| Compound | Space group | System | Functional | Result |
|---|---|---|---|---|
| barium iron arsenide (BaFe<sub>2</sub>As<sub>2</sub>) | I4/mmm | (103) face, Fe-terminated, with As beneath | DFT (r2SCAN) | change in distance of the outermost Fe atoms from the slab midplane on relaxation -0.38 Å |
| RbH2I | Pmmn | - | r²SCAN+rVV10 | calculated E<sub>g</sub>^dir 4.93 eV; calculated electronic band gap E<sub>g</sub> with SOC included 4.68 eV |
| Heusler ScPd<sub>2</sub>In | Fm-3m | (110) face, ScPd<sub>2</sub>In-terminated, with ScPd<sub>2</sub>In beneath | DFT (r2SCAN) | workfunction 4.07 eV |
| α-trimagnesium dibismuthide | P-3m1 | (10-11) face, Mg-terminated, with Bi beneath, from the bulk band edges | r²SCAN+rVV10 | electron affinity 3.36 eV |
| Ca<sub>2</sub>(O<sub>2</sub>)F<sub>2</sub> | C2/m | (110) face, F-terminated, with Ca beneath, from the bulk band edges | hybrid DFT (HSE06) | VBM depth below vacuum 7.36 eV |
| ordered Cd<sub>0.875</sub>Zn<sub>0.125</sub>Te | F-43m | neutral cadmium-site vacancy, site 4a at 0 0 0, Cd-rich | r²SCAN+rVV10 | formation energy before geometry optimization 3.20 eV; ΔM<sub>tot</sub> 0.0 Bohr magnetons |
| AgZn<sub>2</sub>AlSe<sub>4</sub> | I-42m | antisite zinc on the silver sublattice | hybrid DFT (HSE06) | ε(+/0) − E<sub>v</sub> 2.19 eV; E<sub>c</sub> − ε(+/0) 0.03 eV |
| rock-salt baria | - | sulfur incorporated on the oxygen sublattice | hybrid DFT (HSE06) | ε(2+/0) − E<sub>v</sub> 0.43 eV; E<sub>c</sub> − ε(2+/0) 2.90 eV |